Compound, Space group, System, Functional, Remark, Result
YB, R-3m, "neutral Y_i, B-rich environment, 28 atoms per supercell", AM05, doubtful: it includes the strain energy of another functional's geometry, defect formation energy 5.04 eV
FeIr5In4, P4/mmm, -, DFT-PBEsol, -, transverse speed of sound in a polycrystal 2.123 km/s; elastic Debye temperature 282.7 K
ordered Ta1.5Nb0.5Mn(101), P4/mmm, 11.7 Å thin film, DFT-r2SCAN, -, calculated band gap 0.00 eV
ZrSn2S4Se2, C2/m, -, rVV10, -, shear modulus (Hill average) 17.57 GPa; Young's modulus (Hill average) 45.14 GPa; Poisson's ratio (Hill average) 0.284
ZrSn2O6, P-31m, "Sc substituting for Zr, 1 in 6", DFT-r2SCAN, -, lattice constant a 5.280 Å; lattice constant c 4.557 Å; mean distance from the doped site to its 6 nearest neighbours 2.152 Å; change in volume per atom 0.029 %
Pd5CuAs, P4/mmm, "neutral Cu_Pd (12-fold site), 28 atoms per supercell, pure elements as reference", WC, doubtful: it includes the strain energy of another functional's geometry, defect formation energy 0.05 eV
TiTa5Pt2, P-4m2, "neutral Ta_Ti, 32 atoms per supercell, pure elements as reference", PET-OMat-S (machine-learned potential), -, defect formation energy 0.25 eV
VPdS2, P-6m2, -, PET-OMAD-S (machine-learned potential), -, energy of formation -0.84 eV/atom
VMo6(0001), R-3m, 12.6 Å thin film, r2SCAN+SOC, -, density of states within about 0.2 eV of the Fermi level 0.799 states/eV per atom
YbMnSb2, P4/nmm, "Cd_Sb (8-fold site), 1 in every 16 substituted", MS1, doubtful; 4f moments left out, net spin moment of the cell 0.464 μB; largest spin moment on one atom 4.042 μB
TaW2, C2/m, -, N12, doubtful: it includes the strain energy of another functional's geometry, energy of formation -0.09 eV/atom
Sc2GaAl3N6, P4mm, "Ti_Sc (site 1 of 2), 1 in every 8 substituted", DFT (LDA), doubtful: it includes the strain energy of another functional's geometry, substitution energy 0.31 eV
VNi3(0001), P63/mmc, 8.2 Å thin film, MEAM (force field), -, surface energy 1.77 J/m2
Cs3TaO4, I-42m, "(100) surface, 12.2 Å film", r2SCAN+D3(BJ)-ATM, -, electron affinity 1.08 eV
IrIn5, I4/mcm, -, DFT-r2SCAN, -, lattice constant a 7.170 Å; lattice constant c 10.62 Å; density 9.323 g/cm³; mean distance to the nearest neighbour 2.846 Å; shortest distance between two atoms 2.655 Å
Ti2AgCu3, P3m1, "(11-20) surface, 8.1 Å film", DFT (LDA), -, calculated band gap 0.00 eV
Au2Sn3(0001), P63/mmc, 13.1 Å thin film, DFT-PBEsol, doubtful, work function 4.11 eV
ordered HfS1.6Se0.4, C2/m, "isolated sheet, layer count 1", PET-MAD-S 1.6+D3(BJ) (machine-learned potential), -, energy of formation -1.75 eV/atom
ordered K0.5Na0.5InI2, P2/m, "neutral Ar_i, supercell size: 32 atoms", DFT-HSE06, -, calculated widest gap near the Fermi level 2.822 eV; calculated gap between filled and empty levels 2.822 eV
ordered Zr0.25Ti0.75O2, P-4m2, "neutral Ti_i, 48 atoms per supercell, pure elements as reference", r2SCAN+D3(BJ)-ATM, doubtful, defect formation energy -0.04 eV
Sc4FeAl3(110), P4/mmm, 4.5 Å thin film, SevenNet-0 (machine-learned potential), -, surface energy 1.22 J/m2
Y3Rh2AuIn3, P-62m, "Cd substituting for In, 16.7% Cd", DFT-r2SCAN, "doubtful: differences from other cells or methods may come from unequal k-meshes, smearings or other settings", mean distance from the doped site to its 4 nearest neighbours 2.851 Å
Sc3Ir2Zn, P4/mmm, -, SG4, doubtful: it includes the strain energy of another functional's geometry, energy of formation -0.79 eV/atom
Cu3Si2(10-11), R-3m, 9.3 Å thin film, DFT-HSE06, doubtful: it includes the strain energy of another functional's geometry, surface energy 1.10 J/m2